With DFT (PBE), we obtain for hexagonal ordered Nb<sub>0.8</sub>Ta<sub>0.2</sub>N (P-6m2) (+1% uniaxial strain parallel to [0001]) a DOS near E<sub>F</sub> (about ±0.2 eV) of 0.088 states/eV per atom.
Calculations on orthorhombic PbZnO<sub>2</sub> (Pmma) (at the lattice parameters of SnZnO<sub>2</sub>) with rVV10 yield a m<sub>e</sub>* of 0.43 m₀.
Calculations on monoclinic WHf<sub>2</sub>SiO<sub>8</sub> (Pm) (under 1.5 GPa) with DFT (PBEsol) yield a DOS near E<sub>F</sub> (about ±0.4 eV) of 0.235 states/eV per atom.
With PBE+D3(BJ), we obtain for hexagonal ordered W<sub>0.5</sub>Mo<sub>0.5</sub>OS (P-6m2) a DOS near E<sub>F</sub> (about ±0.2 eV) of 0.115 states/eV per atom.
Calculations on cubic BaEu<sub>2</sub>MoO<sub>6</sub> (Fm-3m) with PBE+U yield a mean atomic volume of 17.0 Å³ per atom.
With DFT (PBE), we obtain for tetragonal CuInGeS<sub>4</sub> (I-4) (-2.4% biaxial strain parallel to (001)) an out-of-plane strain normal to (001) of 2.704 %.
Calculations on tetragonal ordered PtGe<sub>0.5</sub>Si<sub>0.5</sub> (P4/mmm) with MACE-MPA-0 (machine-learned potential) yield a C<sub>11</sub> of 120.2 GPa, a C<sub>12</sub> of 142.9 GPa, a C<sub>13</sub> of 115.0 GPa, a C<sub>33</sub> of 147.6 GPa and a C<sub>44</sub> of -23.56 GPa.
Calculations on hexagonal TaW<sub>4</sub>C<sub>5</sub> (P-6m2) (+4.5% biaxial strain parallel to (0001)) with LAK yield a DOS near E<sub>F</sub> (about ±0.2 eV) of 0.261 states/eV per atom.